DFT results

At the PBEsol level, Zr6Mn7 (space group R-3m) shows a lowest optical phonon at the zone centre (negative if imaginary) of 74.48 cm⁻¹. According to HSE06, a tungsten substitutional on arsenic in Ag3AsSe4 (space group Pmn21) (1 out of 4) has a calculated widest gap near the Fermi level of 0.805 eV and a calculated gap between filled and empty levels of 0.000 eV. According to PBEsol, a phosphorus substitutional on arsenic in tetragonal Cu3AsS4 (1 out of 4) has a density of states within about 0.4 eV of the Fermi level of 0.225 states/eV per atom. According to r2SCAN, Co6Ga5Ge (space group Cmmm) (remark: doubtful) has a lowest optical phonon at the zone centre (negative if imaginary) of 106.3 cm⁻¹. According to r2SCAN, NiCuAl3 (space group R3m) has a lattice constant a of 2.760 Å and a lattice constant c of 30.46 Å. According to BLYP, Sr2Pd6Sn (space group C2/m) has a volume of 22.0 Å³ per atom. At the HSE06 level, the (100) surface plane of okayamalite (Ca2B2SiO7) (film thickness 3.5 Å) shows a mean distance to the nearest neighbour of 1.535 Å, a distance between the film's outermost nuclei of 2.493 Å and a shortest distance between two atoms of 1.313 Å. At the r2SCAN+D3(BJ) level, a chlorine substitutional on selenium in Hf2TaS4Se2 (space group P-1) (1 out of 8) shows a density of states within about 0.4 eV of the Fermi level of 0.285 states/eV per atom. At the PBEsol level, Cu2Sb3 (space group R-3c) shows a bulk modulus of 84 GPa. In the lab, In0.5Al0.5N (alloy, wurtzite, P63mc) shows an optical gap of 2.56 eV (film, sputtered on sapphire, degenerate n-type 10^20-10^21 cm-3, Burstein-Moss shifted). According to HSEsol, the (010) surface plane of ordered In0.5Al0.5N (space group Pna21) (film thickness 13.3 Å) has a calculated smallest direct gap of 2.472 eV. At the r2SCAN level, La4Pd3Rh (space group Cm) shows a density of 8.103 g/cm³, a mean distance to the nearest neighbour of 2.966 Å, a lattice constant a of 7.924 Å, a lattice constant b of 9.157 Å, a lattice constant c of 5.898 Å and a β of the conventional cell of 110.6 °. According to LDA, IrCu3 (space group R-3m) has a density of states within about 0.2 eV of the Fermi level of 0.562 states/eV per atom. At the HSE06 level, alpha-VIr (space group Cmmm) shows a calculated band gap of 0.00 eV. At the r2SCAN+D3(BJ) level, Sn3SSe5 (space group P31m) shows a volume of 25.8 Å³ per atom. According to HSE06, the (10-10) surface plane of YNi4Ga2Al (space group R-3m) (film thickness 5.8 Å) has a calculated band gap of 0.00 eV. At the HSE06+D3(BJ) level, a two-dimensional (2D) nanosheet of NbSn3S8 (space group C2/m) (2L) (remark: doubtful: the cells may differ in a second way, such as a distortion that only some of them made, so their differences needn't come from the stated change) shows a work function of 5.79 eV. According to PET-OMat-S (machine-learned potential), the (001) surface plane of Ti3MoIr (space group Cmcm) (film thickness 8.8 Å) has a surface energy of 2.13 J/m². According to SevenNet-0 (machine-learned potential), a zirconium substitutional on calcium in CaC6 (space group R-3m) (1 out of 8) has a substitution energy of 1.74 eV. At the rMS-RPBEl level, NaIrPb2O6 (space group R3) shows a density of states within about 0.4 eV of the Fermi level of 0.384 states/eV per atom. According to PET-OMat-S (machine-learned potential), Nb2Cu3Al (space group P63/mmc) has an elastic constant C44 of 80.80 GPa, a Poisson's ratio (Hill average) of 0.299, a longitudinal speed of sound in a polycrystal of 5.777 km/s, a transverse speed of sound in a polycrystal of 3.095 km/s and an elastic Debye temperature of 424.7 K. According to LDA, the (110) surface plane of HfTi2V2N5 (space group I4/mmm) (film thickness 6.3 Å) has a density of states within about 0.2 eV of the Fermi level of 0.646 states/eV per atom. At the PBEsol level, the (001) surface of Au2Cu (space group Pnma) (8.3 Å film) (remark: doubtful) shows a work function of 4.77 eV. According to r2SCAN, a chromium substitutional on titanium in corundum-type titanium(III) oxide (space group R-3c) (x_Cr = 12.5%) has a lattice constant a of 5.066 Å, a lattice constant c of 13.86 Å, a mean distance from the doped site to its 6 nearest neighbours of 2.009 Å and a change in volume per atom of -0.454 %. At the r2SCAN level, an indium substitutional on cadmium (next to 3 S and 1 Se) in ordered Cd0.4Zn0.6S0.2Se0.8 (space group R3m) (1 out of 8) shows a substitution energy of 1.23 eV. According to r2SCAN, the (001) surface of CrIr3 (space group Pmmn) (9.3 Å film) has a density of states within about 0.2 eV of the Fermi level of 1.276 states/eV per atom. According to HISS, a (100) film of Sc2PdSi2 (about 13 Å thick (on the ordered crystal's own axes)) has a work function of 3.70 eV. At the HSE06 level, a neutral cobalt-site vacancy in IrCoCuSi (space group F-43m) (32-site supercell) shows a density of states within about 0.4 eV of the Fermi level of 0.357 states/eV per atom, a spin polarisation near the Fermi level of -10.39 %, a net spin moment of the cell of 8.911 μB and a largest spin moment on one atom of 1.679 μB. At the r2SCAN level, the (110) surface plane of Rh2NiGe (space group Fm-3m) (film thickness 6.2 Å) shows a net moment of 0.42 μB per atom. At the r2SCAN+D4 level, the (100) surface plane of ordered Cd0.6Zn0.4S (space group C2) (film thickness 4.5 Å) shows an ionization potential of 6.39 eV. At the r2SCAN level, neutral germanium on the palladium site in Sr2Pd3Ge (space group R-3m) (24-atom host supercell, chemical potentials taken from the elemental phases) shows a defect formation energy of 0.66 eV. According to PBEsol, hexagonal tantalum diboride has a density of states within about 0.4 eV of the Fermi level of 0.326 states/eV per atom. According to TASK, a neutral potassium-site vacancy in KB2TaO6 (space group Pmn21) (40-site supercell) has a net spin moment of the cell of 1 μB and a largest spin moment on one atom of 0.135 μB.